Al7 Mn1 Zr4 in Amm2, No. 38 was studied in DFT-r2SCAN (remark: doubtful: it includes the strain energy of another functional's geometry), where its mixing enthalpy with respect to P63/mmc ZrMn2 and P63/mmc ZrAl2 equals -37.98 meV/atom.